DFT results

(dimethylamino)trimethylsilane adsorbed on bare platinum(111) (cell footprint 1.07 nm²) was studied in r2SCAN+rVV10 (remark: its electronic state is in doubt), where its shortest distance from the molecule's N to the surface's Pt equals 2.24 Å, its elongation of the molecule's most stretched Si-N bond on adsorption equals 7 % and its net Bader charge of the adsorbed molecule equals 0.26 e.